Calculated properties

## 1T-CCl2Lu2 (P-3m1), start: HSE06
G₀W₀@HSE06 results
least direct gap by G0W0 from HSE06: 2.19 eV
excess of the least direct gap over the band gap by G0W0 from HSE06: 0.14 eV